First-principles data

Q: What does PBEsol give for HfTiMoCu (space group P4mm, #99) (same cell size and shape as HfTiMoPd)?
A: The density of states within about 0.2 eV of the Fermi level is 0.933 states/eV per atom and the mean Fermi velocity is 3.457 10⁵ m/s.

Q: What does PET-OMAD-S (machine-learned potential) give for InGa3As4 (space group Pmm2) (+1% biaxial strain in the (010) plane, other dimensions held) (remark: without LO-TO splitting)?
A: The highest zone-center phonon is 248 cm-1.

Q: What does HSE06 give for TlYTe2 (space group R3m, #160) (remark: without LO-TO splitting)?
A: The highest zone-center phonon is 177 cm-1.

Task: estimate the PBEsol result for TiMo3S6Te2 (space group P3m1, #156) (same cell size and shape as ZrMo3S6Te2).
Answer: magnetic moment 0.0 μB/atom